orthorhombic FeCoPt2Ni4 [C222]
functional: PET-OMat-S (machine-learned potential)
bulk modulus: 115 GPa

tetragonal CaZn2GaSi [I4mm]
functional: HSE06
remark: without LO-TO splitting
highest zone-center phonon frequency: 350 cm⁻¹

tetragonal Rb2SeCl4IBr [I4mm], strained +2.25% in shear between [100] and [001]
functional: HSE06
calculated smallest direct gap: 2.772 eV

1T-CrTe2 [P-3m1]
functional: r2SCAN+rVV10
density of states within about 0.2 eV of the Fermi level: 0.435 states/eV per atom
mean Fermi velocity: 6.201 10⁵ m/s
spin polarisation near the Fermi level: 28.82 %
largest spin moment on one atom: 3.105 μB

NaTaOCl4 [C2]
functional: MACE-MPA-0+D3(BJ) (machine-learned potential)
lowest optical phonon at the zone centre (negative if imaginary): -60.02 cm⁻¹

AgIn3As2S2 [P-4m2]
functional: HSE06
lowest optical phonon at the zone centre (negative if imaginary): 40.29 cm⁻¹

triclinic Sb2SnSe5 [P1], -2.4% equibiaxial strain in (001)
functional: r2SCAN+D3(BJ)
longest distance from Sn to its first shell of neighbours: 2.564 Å
strain normal to the (001) plane: 1.891 %

monoclinic YSc3O8 [Cm]
functional: r2SCAN+D3(BJ)
formation energy: -3.20 eV per atom